compound & system & method & remark & effective coordination number of O & mean bond length of O [Å] \\
\hline
scandium and tungsten co-doped HfO2, monoclinic P21/c polymorph, 12.5% and 6.25% of cation sites respectively & relaxed lattice parameters and positions (zero stress), one Hf26Sc4W2O64 SQS, no configurational averaging & r2SCAN+rVV10 & - & 3.4 & 2.111 \\
tetragonal (P42/nmc) Hf0.5Zr0.5O2 with Ti on 12.5% of the cation sites & clamped to the polar phase's (111) plane at -2% biaxial strain, in its own lowest orientation, one quasi-random Hf14Zr14Ti4O64 cell & r2SCAN+rVV10 & the tetragonal cell is distorted, and is tetragonal only on average & 3.1 & 2.096 \\
planar-constrained hexagonal h-ZnO with 4.17% of the cations replaced by Na and 4.17% by B & relaxed lattice parameters and positions (zero stress), one Zn44Na2B2O48 SQS, no configurational averaging & r2SCAN+rVV10 & - & 3.8 & 1.927 \\
polar Pca2₁ phase of HfO2 with 6.25 cat.% Y and 3.12 cat.% Mo & relaxed lattice parameters and positions (zero stress), one Hf29Y2MoO64 SQS, no configurational averaging & r2SCAN+rVV10 & - & 3.3 & 2.125 \\
Hf0.25Zr0.75O2:Mg (Pca2₁, 6.25% cation-site substitution, 3.12% of O sites vacant for charge balance) & relaxed lattice parameters and positions (zero stress), one Zr23Hf7Mg2O62 SQS, no configurational averaging & r2SCAN+rVV10 & - & 3.4 & 2.133 \\
polar orthorhombic (Pca21) Hf0.5Zr0.5O2 with Tm on 6.25% of the cation sites and compensating vacancies on 1.56% of the O sites & stress-free, one quasi-random Hf15Zr15Tm2O63 cell & r2SCAN+rVV10 & - & 3.4 & 2.139 \\
Mg-doped, O-deficient tetragonal Hf0.75Zr0.25O2 (P42/nmc) with Mg on 6.25% of cation sites and compensating vacancies on 3.12% of O sites & relaxed lattice parameters and positions (zero stress), one Hf23Zr7Mg2O62 SQS, no configurational averaging & r2SCAN+rVV10 & the tetragonal cell is distorted, and is tetragonal only on average & 3.4 & 2.132 \\
antipolar Pbca-ZrO2 with 6.25% of the host cations replaced by zinc and 6.25% by tungsten & relaxed lattice parameters and positions (zero stress), one Zr28Zn2W2O64 SQS, no configurational averaging & r2SCAN+rVV10 & - & 3.3 & 2.124 \\
monoclinic Hf0.5Zr0.5O2 (P21/c) with Mg on 3.12% of its metal sites, 1.56% of its O sites vacant as charge compensation and an extra 1.56% vacant without it & relaxed lattice parameters and positions (zero stress), one Zr16Hf15MgO62 SQS, no configurational averaging & r2SCAN+rVV10 & - & 3.4 & 2.130 \\
Sc-doped, O-deficient tetragonal Hf0.75Zr0.25O2 (P42/nmc) with Sc on 12.5% of cation sites and compensating vacancies on 3.12% of O sites & relaxed lattice parameters and positions (zero stress), one Hf21Zr7Sc4O62 SQS, no configurational averaging & r2SCAN+rVV10 & - & 3.5 & 2.147 \\
yttrium and phosphorus co-doped HfO2, monoclinic P21/c polymorph, 6.25% and 6.25% of cation sites respectively & relaxed lattice parameters and positions (zero stress), one Hf28Y2P2O64 SQS, no configurational averaging & r2SCAN+rVV10 & - & 3.0 & 2.049 \\
Ho-doped, O-deficient tetragonal Hf0.5Zr0.5O2 (P42/nmc) with Ho on 12.5% of cation sites and compensating vacancies on 3.12% of O sites & relaxed lattice parameters and positions (zero stress), one Hf14Zr14Ho4O62 SQS, no configurational averaging & r2SCAN+rVV10 & - & 3.5 & 2.165 \\
antipolar orthorhombic (Pbca) HfO2 with Sc on 12.5% of the cation sites and Mo on 6.25% of the cation sites & stress-free, one quasi-random Hf26Sc4Mo2O64 cell & r2SCAN+rVV10 & - & 3.3 & 2.111 \\
antipolar orthorhombic (Pbca) Hf0.5Zr0.5O2 doped with 6.25 cat.% Lu, charge-compensated by oxygen vacancies on 1.56% of the O sites & epitaxially strained to the (001) plane of the polar phase at +2% biaxial strain, in its own lowest-energy orientation, single Hf15Zr15Lu2O63 SQS & r2SCAN+rVV10 & - & 3.4 & 2.153 \\